At the r2SCAN level, TiFePt2 (I4/mmm) shows an incompressibility of 219 GPa.
At the r2SCAN level, SrSc2FeO6 (R-3) shows a formation enthalpy of -2.83 eV per atom.
At the MACE-MPA-0 (machine-learned potential) level, Mg3Y3PtAgAl (P-6) shows a lowest Γ-point phonon frequency excluding acoustic modes (imaginary reported as negative) of 75.62 cm^-1.
At the HSE06 level, Cs3Ag2I (P4/mmm) (+1.5% uniaxial strain along [100]) shows a lattice parameter c of 13.82 angstrom, a crystallographic density D_x of 4.153 g/cc, a mean nearest-neighbour distance of 3.983 angstrom, a shortest center-to-vertex distance in the Ag coordination polyhedron of 3.968 angstrom, a longest center-to-vertex distance in the Ag coordination polyhedron of 4.672 angstrom and an average lateral strain of -0.307 %.
At the optB88-vdW level, K2CdZnF6 (Fm-3m) (remark: doubtful: the differences between the cells may be largely numerical noise or rounding) shows an incompressibility of 67 GPa.
At the GLLB-SC level, ordered Si0.5Sn0.5 (P3m1) shows a calculated min. direct gap of 0.796 eV.
According to PBEsol, ordered Sc0.2Al0.8N (Imm2) has a VRH shear modulus G of 88.78 GPa, a Young's modulus (Voigt–Reuss–Hill average) of 230.0 GPa, a Poisson's ratio ν_H in the Hill approximation of 0.295, a polycrystalline P-wave velocity of 9.602 km s⁻¹ and a polycrystalline transverse sound velocity of 5.177 km s⁻¹.
At the r2SCAN level, Ca2CrSbO6 (C2/m) (remark: doubtful) shows a calculated band-gap energy of 1.72 eV.
According to WC, YHfFe2CGe2 (Cm) has a calculated band-gap energy of 0.00 eV.
According to LDA, Al3P2Sb (Immm) has a density of electronic states g(E) within roughly 0.2 eV on either side of the Fermi level of 0.266 states/eV per atom.
According to MS0, ScTlS2O8 (P-3m1) (remark: doubtful: it includes the strain energy of another functional's geometry) has a formation enthalpy of -2.01 eV per atom.
At the HSE12s level, BaBiO3 (Pm-3m) (at 4 GPa) shows a calculated band-gap energy of 0.00 eV.
At the r2SCAN level, PtAg3 (P63/mmc) (started as P63/mmc) shows a formation enthalpy of 0.12 eV per atom.
At the MACE-MPA-0 (machine-learned potential) level, Zr2CdN (Cmcm) (on the lattice of Zr2ZnN) shows a VRH shear modulus G of 91.57 GPa, a Young's modulus (Voigt–Reuss–Hill average) of 241.0 GPa, a Poisson's ratio ν_H in the Hill approximation of 0.316, a polycrystalline P-wave velocity of 6.460 km s⁻¹, a polycrystalline transverse sound velocity of 3.350 km s⁻¹ and a Debye temperature (elastic) of 445.7 K.
According to LDA, C16H12N8Se2 (P-1) has a calculated band-gap energy of 1.89 eV.
At the PBEsol level, NbPt6Zn (P4/mmm) shows a density of electronic states g(E) within roughly 0.2 eV on either side of the Fermi level of 0.512 states/eV per atom.